{"compound": "triclinic Gd₅Y₁₁O₂₄", "space_group": "P1, no. 1", "method": "DFT (r2SCAN)", "elastic constant C45 [GPa]": 9.0, "elastic constant C46 [GPa]": 0.0, "elastic constant C56 [GPa]": -0.2}
{"compound": "trigonal TlAgIrBr₆", "space_group": "P312, no. 149", "method": "r2SCAN+rVV10", "magnetic moment at the Tl site [μB]": 0.05, "magnetic moment at the Ag site [μB]": 0.13, "magnetic moment at the Ir site [μB]": 0.21, "magnetic moment at the Br site [μB]": 0.06}
{"compound": "cubic YbPdCu₄", "space_group": "F4̄3m, no. 216", "method": "DFT (r2SCAN)", "G-modulus [GPa]": 52.6, "tensile modulus [GPa]": 138, "Poisson's ratio": 0.32, "mass density [g/cm3]": 10.4, "inverse volume compressibility [GPa]": 125, "universal anisotropy index A^U": 0.03}
{"compound": "monoclinic C₉H₁₀BF₃N₃P", "space_group": "P2₁, no. 4", "method": "r2SCAN+rVV10", "C 2p PDOS per atom integrated over occupied states": 2.9, "centroid of the occupied C 2p PDOS (E_VBM = 0) [eV]": -4.19, "H 1s PDOS per atom integrated over occupied states": 0.7, "centroid of the occupied H 1s PDOS (E_VBM = 0) [eV]": -5.12, "B 2p PDOS per atom integrated over occupied states": 1.0, "centroid of the occupied B 2p PDOS (E_VBM = 0) [eV]": -5.73}
{"compound": "YSc3Pd4", "space_group": "P4/mmm", "method": "DFT (r2SCAN)", "⟨q_Bader⟩(Y) [e]": 1.65, "⟨q_Bader⟩(Sc) [e]": 1.59, "⟨q_Bader⟩(Pd) [e]": -1.61}
{"compound": "monoclinic C₁₄H₁₀BrNO₂", "space_group": "Cc, no. 9", "method": "r2SCAN+rVV10", "principal EFG component Vzz at the N site [×10²¹ V/m²]": -9.96, "EFG asymmetry (N)": 0.28, "N quadrupolar coupling magnitude [MHz]": 4.92, "highest-frequency N NQR line [MHz]": 4.04, "principal EFG component Vzz at the Br site [×10²¹ V/m²]": 74.2, "EFG asymmetry (Br)": 0.10}
{"compound": "orthorhombic LaY₂TaO₇", "space_group": "Cmcm, no. 63", "method": "hybrid DFT (HSE06)", "calculated band-gap energy [eV]": 5.3}
{"compound": "TlTaOBr2Cl2", "space_group": "C2", "method": "r2SCAN + spin-orbit coupling", "SOC-induced valence-band spin splitting [meV]": 0.00, "spin splitting of the conduction band [meV]": 1}
{"compound": "monoclinic NaZn(CO₃)(OH)", "space_group": "Pc, no. 7", "method": "DFT (r2SCAN)", "electronic band gap at the r2SCAN level without SOC [eV]": 4.26}
{"compound": "orthorhombic Ag₂InSnS₄", "space_group": "Pmn2₁, no. 31", "method": "r2SCAN+rVV10", "maximum ρλ over the transport axes [×10⁻¹⁶ Ω m²]": 748}
{"compound": "orthorhombic Zr₂AuGa₃", "space_group": "Fmmm, no. 69", "method": "DFT (r2SCAN)", "colour parameter L*": 77, "CIELAB red-green coordinate a*": 1, "b* value": -1, "CIELAB chroma": 1}
{"compound": "monoclinic SrSAt", "space_group": "C2/m, no. 12", "method": "r2SCAN+rVV10", "electron effective mass m* [m_e]": 1.20}
{"compound": "orthorhombic KNa₂FeO₃", "space_group": "Pnma, no. 62", "method": "r2SCAN+U shifted to the HSE06 gap", "long-wavelength refractive index": 1.75, "ion-clamped dielectric constant": 3.05, "n(589 nm)": 1.80, "long-wavelength birefringence": 0.042, "refractive-index anisotropy at 589 nm": 0.045, "νd": 21}
{"compound": "monoclinic Ni₂Pt₃Zn₄", "space_group": "C2/m, no. 12", "method": "DFT (r2SCAN)", "elastic constant C11 [GPa]": 250, "elastic constant C12 [GPa]": 172, "elastic constant C13 [GPa]": 138, "elastic constant C22 [GPa]": 233, "elastic constant C23 [GPa]": 157, "elastic constant C33 [GPa]": 256}
{"compound": "trigonal LiCaCeCl₆", "space_group": "P3̄1c, no. 163", "method": "hybrid DFT (HSE06)", "calculated band-gap energy [eV]": 4.8}
{"compound": "LiGaCl4", "space_group": "P21/c", "method": "r2SCAN + spin-orbit coupling", "SOC-induced valence-band spin splitting [meV]": 0.00, "valence-band spin-splitting coefficient α [eV Å]": 0.00, "spin splitting of the conduction band [meV]": 0.00, "k-linear conduction-band spin-splitting coefficient [eV Å]": 0.00}
{"compound": "Sr2Pt2ZnAl", "space_group": "Ibam", "method": "DFT (r2SCAN)", "density of states at the Fermi level with spin-orbit coupling [per eV per atom]": 0.42}
{"compound": "K3InCl6", "space_group": "P21/c", "method": "r2SCAN+rVV10", "E_hull [meV/atom]": 0.0, "E_coh per atom [eV/atom]": 3.35, "mass density [g/cm3]": 2.68}
{"compound": "rhombohedral erbium trialuminide", "space_group": "R3̄m, no. 166", "method": "DFT (r2SCAN)", "ε1 at 633 nm": -1.1, "ε2 at 633 nm": 33}
{"compound": "C9H12N2O4", "space_group": "Cc", "method": "hybrid DFT (HSE06)", "calculated lowest direct bandgap [eV]": 6.15, "calculated band gap including spin-orbit coupling [eV]": 6.10}
{"compound": "trigonal cesium nonachlorodibismuthate", "space_group": "P3̄m1, no. 164", "method": "r2SCAN+rVV10", "bulk-to-shear modulus ratio": 1.86, "speed of sound (longitudinal) [km/s]": 2.58, "transverse acoustic velocity [km/s]": 1.44, "average elastic wave velocity vm [km/s]": 1.61, "TD [K]": 149, "minimum lattice thermal conductivity [W/(m·K)]": 0.30}
{"compound": "orthorhombic InB₃O₆", "space_group": "Ibam, no. 72", "method": "DFT (r2SCAN)", "m*h,∥c [m_e]": 1.2, "b-axis hole mass mh,b [m_e]": 1.6, "hole effective mass along a [m_e]": 8.6}
{"compound": "orthorhombic CuAg₂Au₂Zn", "space_group": "Pmc2₁, no. 26", "method": "DFT (r2SCAN)", "⟨q_Bader⟩(Cu) [e]": 0.23, "⟨q_Bader⟩(Ag) [e]": 0.08, "⟨q_Bader⟩(Au) [e]": -0.47, "⟨q_Bader⟩(Zn) [e]": 0.54}
{"compound": "monoclinic Rb₂UGeTe₄", "space_group": "P2/m, no. 10", "method": "r2SCAN+rVV10", "DOS effective mass md* of the conduction band [m_e]": 5.8, "effective conduction band density of states (300 K) [cm⁻³]": 3.5e+20, "energy distance to the next-lowest conduction band with the same spin orientation [eV]": 0.22, "effective mass (holes) [m_e]": 1.0, "hole density-of-states effective mass [m_e]": 2.5, "300 K effective density of valence-band states NV [cm⁻³]": 9.6e+19}
{"compound": "monoclinic CaIrZnSn", "space_group": "C2/m, no. 12", "method": "DFT (r2SCAN)", "intraband plasma frequency [eV]": 4.34, "RMS Fermi velocity [×10⁵ m/s]": 5.69, "λ × ρ0 [×10⁻¹⁶ Ω m²]": 15.7, "smallest principal plasma frequency [eV]": 2.73, "largest intraband plasma frequency [eV]": 5.12, "figure of merit ρλ along the optimal transport axis [×10⁻¹⁶ Ω m²]": 12.2}
{"compound": "monoclinic Cs₂KCu₂Cl₆", "space_group": "C2/m, no. 12", "method": "hybrid DFT (HSE06)", "calculated band-gap energy [eV]": 0.1}
{"compound": "orthorhombic CoRh₂Pt₅", "space_group": "Fmmm, no. 69", "method": "DFT (r2SCAN)", "Co spin moment magnitude (with SOC) [μB]": 2.28, "Rh spin moment magnitude (with SOC) [μB]": 0.89, "Pt spin moment magnitude (with SOC) [μB]": 0.37, "total spin magnetization with SOC [μB per formula unit]": 5.66}
{"compound": "C7H8O2S", "space_group": "P-1", "method": "r2SCAN+rVV10", "G-modulus [GPa]": 7.5, "tensile modulus [GPa]": 19.2, "Poisson's ratio": 0.27, "mass density [g/cm3]": 1.54, "inverse volume compressibility [GPa]": 13.2, "universal anisotropy index A^U": 3.6}
{"compound": "Ba2AuGa", "space_group": "R3m", "method": "r2SCAN+rVV10", "Ga 4p PDOS per atom integrated over occupied states": 3.0, "centroid of the occupied Ga 4p PDOS (EF = 0) [eV]": -1.94}
{"compound": "orthorhombic Er₂NiSn₆", "space_group": "Cmmm, no. 65", "method": "DFT (r2SCAN)", "width of the hyperbolic region [eV]": 0.00, "average interband ε₂ between 800 and 2500 nm": 39}
{"compound": "tetragonal Ba₂PdGa₁₀", "space_group": "I4/mmm, no. 139", "method": "DFT (r2SCAN)", "Ba 5p PDOS per atom integrated over occupied states": 5.9, "centroid of the occupied Ba 5p PDOS (EF = 0) [eV]": -13.55, "Pd 4d PDOS per atom integrated over occupied states": 9.2, "centroid of the occupied Pd 4d PDOS (EF = 0) [eV]": -3.66, "Ga 4s PDOS per atom integrated over occupied states": 1.1, "centroid of the occupied Ga 4s PDOS (EF = 0) [eV]": -6.38}
{"compound": "monoclinic EuCoN₃", "space_group": "C2/m, no. 12", "method": "DFT (r2SCAN)", "average volume per atom [Å^3/atom]": 15}